{"compound": "gas-phase reaction CF3CHO → CF3CO + H", "method": "r2SCAN+rVV10//PBE0-D3(BJ)", "remark": "not checked against measurements", "Δ_rH(298 K) [kJ mol⁻¹]": 368.8}
{"compound": "gas-phase reaction Ir(EtCp)(chd) + H2 → IrH(chd) + EtCpH", "system": "chd: 1,3-cyclohexadiene", "method": "PBE0-D3(BJ)", "remark": "not checked against measurements", "ΔH_rxn at 298 K [kJ mol⁻¹]": 246.9, "molar reaction entropy Δ_rS_m at 298 K and 1 bar [J/(mol K)]": 82}
{"compound": "gas-phase reaction Y(OEt)3 → YH(OEt)2 + MeCHO", "method": "ωB97M-V//PBE0-D3(BJ)", "remark": "not checked against measurements", "ΔH_rxn at 298 K [kJ mol⁻¹]": 237.8, "reaction Gibbs free energy at 298 K and 1 bar [kJ mol⁻¹]": 188, "reaction Gibbs free energy at 500 K and 1 bar [kJ mol⁻¹]": 151, "reaction Gibbs free energy at 700 K and 1 bar [kJ mol⁻¹]": 113}
{"compound": "the gas-phase oxidative addition Ir(acac)(CO) + SiH2Cl2 → IrH(SiHCl2)(acac)(CO)", "system": "acac: acetylacetonate", "method": "ωB97M-V//ωB97X-D3(BJ)", "remark": "this method missed its lab check on transition metals' reaction enthalpies", "Δ_rH(298 K) [kJ mol⁻¹]": -269.8, "ΔG_r at 1 bar and 100 °C [kJ mol⁻¹]": -205.8, "ΔG_r at 1 bar and 200 °C [kJ mol⁻¹]": -187.7, "ΔG_r at 1 bar and 300 °C [kJ mol⁻¹]": -169.7, "ΔG_r at 1 bar and 400 °C [kJ mol⁻¹]": -151.8}
{"compound": "gas-phase reaction Al(C2H5)2Cl → AlH(C2H5)Cl + C2H4", "method": "ωB97M-V//PBE0-D3(BJ)", "remark": "this method missed its lab check", "Δ_rH(298 K) [kJ mol⁻¹]": 125.2}
{"compound": "gas-phase protolysis Ni(CH2CHCH2)Cp + HCl → Ni(CH2CHCH2)Cl + CpH", "method": "PW6B95-D3(BJ)//ωB97X-D3(BJ)", "remark": "the same calculation in ωB97M-V missed its lab check on transition metals' reaction enthalpies", "Δ_rH(298 K) [kJ mol⁻¹]": 47.8}
{"compound": "gas-phase reaction Hf(CH3)2Cp2 + cyclo[NHSiH2NHSiH2] → Hf(cyclo[NSiH2NHSiH2])(CH3)Cp2 + CH4", "system": "second reactant: a molecular model of a silazane ring of two Si; surface modeled: silicon nitride", "method": "ωB97M-V//ωB97X-D3(BJ)", "remark": "not checked against measurements; a structure keeps a stray imaginary mode", "Δ_rH(298 K) [kJ mol⁻¹]": -138.1, "ΔG_r at 1 bar and 100 °C [kJ mol⁻¹]": -123.8, "ΔG_r at 1 bar and 200 °C [kJ mol⁻¹]": -119.0, "ΔG_r at 1 bar and 300 °C [kJ mol⁻¹]": -114.0, "ΔG_r at 1 bar and 400 °C [kJ mol⁻¹]": -108.7}
{"compound": "abstraction MoOF4(g) + CH3(g) → MoOF3(g) + CH3F(g)", "method": "PW6B95-D3(BJ)//ωB97X-D3(BJ)", "remark": "the same calculation in ωB97M-V missed its lab check on transition metals' reaction enthalpies", "Δ_rH(298 K) [kJ mol⁻¹]": -45.6}